Simulation summary

When the reaction Ru(EtCp)* + H2 → RuH* + EtCpH on a-HfO2/O-Ru(EtCp)* with 6.7 OH nm⁻², formed via O-H* + Ru(EtCp)(dmpd) → O-Ru(EtCp)* + Hdmpd (in-plane cell area 1.19 nm²) is calculated with optB88-vdW//r²SCAN+rVV10 (remark: not checked against measurements; from a constrained structure, not a true saddle; one patch of a glass that a learned potential made; the reference surface relaxed to a lower form), the activation energy from the adsorbed state is 0.71 eV and the saddle-point energy relative to the isolated reactants is 0.56 eV.

When the reaction RuCpEt(CO)2 → Ru(C5H5)(CO)2* + Et* (RuCpEt(CO)2 = dicarbonyl(cyclopentadienyl)(ethyl)ruthenium) at a full inhibitor layer of acetylacetone (enol) (bound by Hacac → C5H7O2* + ½ H2; 3.4 per nm²) on clean TiN(100) (in-plane cell area 1.78 nm²) is calculated with rev-vdW-DF2//r²SCAN+rVV10 (remark: not checked against measurements; from a constrained structure, not a true saddle; its electronic state is in doubt), the activation energy from the adsorbed state is 5.17 eV.

When the reaction [C6H17N2Si]* + RuCp2 → C5H5* + [C6H17N2Si]Ru(C5H5)* (RuCp2 = bis(cyclopentadienyl)ruthenium) at a full inhibitor layer of bis(dimethylamino)dimethylsilane (bound by SiMe2(NMe2)2 → SiC6H17N2* + ½ H2; 1.9 per nm²), less one molecule per cell, on clean Ru(0001) (1.57 nm² periodic slab, gas held at 10 Pa) is calculated with transition-state theory on rev-vdW-DF2//r²SCAN+rVV10 (remark: not checked against measurements; from a constrained structure, not a true saddle; with estimated vibrations), the log k (base 10, k in s⁻¹) for the surface reaction from the adsorbed state at 250 °C is -1.3.

We ran r²SCAN+rVV10 on bis(acetylacetonato)dicarbonylruthenium adsorbed on clean W(110) (in-plane cell area 1.48 nm²) (remark: crowded by its periodic images; the adsorbed molecule has a nearly broken bond) and found that its shortest ruthenium–tungsten distance, from the molecule to the surface is 2.51 angstrom.

We ran r²SCAN+rVV10 on the reaction O-H* + Ru(EtCp)2 → O-Ru(EtCp)* + EtCpH (Ru(EtCp)2 = bis(ethylcyclopentadienyl)ruthenium) at a full inhibitor layer of (tert-butyl)(dimethylamino)dimethylsilane (bound by SiMe2(tBu)(NMe2) + H* → SiC6H15* + C2H7N; 2.1 per nm²) on amorphous SiO2 with 4.1×10¹⁴ OH/cm² (in-plane cell area 1.45 nm²) (remark: an unconfirmed saddle; one patch of a glass that a learned potential made; the slab has a lower form) and found that its H–C distance between the reacting atoms in the transition state is 1.10 angstrom, its Ru–O distance between the reacting atoms in the transition state is 3.03 angstrom, its O–H distance between the reacting atoms in the transition state is 2.36 angstrom, its TS Ru–C distance (reacting, shortest of 5) is 2.16 angstrom and its d(Ru–C)_TS, longest of 5 reacting pairs is 2.47 angstrom.

We ran r²SCAN+rVV10 on (1-ethyl-1,4-cyclohexadiene)(ethylbenzene)ruthenium adsorbed on a full inhibitor layer of pyridine (bound by pyridine → C5H4N* + ½ H2; 4.7 per nm²) on bare Cu(111) (1.48 nm² cell) (remark: not checked against measurements) and found that its adsorption energy of the intact molecule, negative when bound is -0.71 eV.